Computed values

Formula; Space group; Method; E_f [eV atom⁻¹]; lab value
fluorite PaO2; -; r2SCAN meta-GGA; -3.8; -
MgMn2; P63/mmc; r2SCAN meta-GGA; 0.0; -
CaPdBi2; P4/nmm; r2SCAN+rVV10; -0.6; -
CdSbAs; C2; r2SCAN+rVV10; -0.1; -
FeCo4; I4/m; r2SCAN meta-GGA; -0.1; -
Ra3In2O5F2; I4/mmm; r2SCAN meta-GGA; -2.7; -
monoclinic Ga2S3; -; HSEsol; -0.8; formation enthalpy = -516.3 kJ/mol (298 K)
MoBr2Cl2; Immm; r2SCAN+D4; -0.9; -
TiGeSb; P4/nmm; r2SCAN meta-GGA; -0.4; -
Li2Cu2ZrSe4; I-42m; r2SCAN meta-GGA; -1.0; -
TlNbSe2; P-6m2; r2SCAN meta-GGA; -0.9; -
Nd3Au3Bi4; I-43d; r2SCAN meta-GGA; -0.9; -
YPt2Zn4; P42/mnm; r2SCAN meta-GGA; -0.7; -
Y3GeN2; P63/mmc; r2SCAN+rVV10; -1.6; -
Ga3AlO6; P-1; HSE06 hybrid DFT; -2.3; -
Sc2WC2; C2/c; r2SCAN meta-GGA; -0.6; -
La4Ni3Rh; Pmm2; r2SCAN meta-GGA; -0.4; -
Fe5AlSi4; P4/mmm; r2SCAN meta-GGA; -0.3; -
Ca3BiO6; R-3; r2SCAN meta-GGA; -2.3; -
chalcopyrite AgAlS2; -; r2SCAN+rVV10; -0.9; -
Mn2Rh; I4/mmm; r2SCAN meta-GGA; -0.4; -
Bi3AsTe6; R3m; HSE06 hybrid DFT; -0.2; -
FePd7; I4/mmm; r2SCAN meta-GGA; -0.1; -
wolframite-type MgWO4; P2/c; r2SCAN+rVV10; -2.7; formation enthalpy = -1515.1 kJ/mol (298 K)
spinel ZnGa2O4; Fd-3m; r2SCAN+rVV10; -2.1; -
YCrN2; Pnma; r2SCAN meta-GGA; -1.3; -
Zn2TeS; I-42d; r2SCAN meta-GGA; -0.7; -
CaCdZn2Te4; I-42m; r2SCAN+rVV10; -0.7; -
Al2SnO4; Ama2; r2SCAN meta-GGA; -2.7; -
MAX-phase Mn2GaC; -; r2SCAN meta-GGA; -0.2; -
NaLiZnTe2; P2/m; r2SCAN+rVV10; -0.9; -
Nb3B2; P4/mbm; r2SCAN meta-GGA; -0.7; -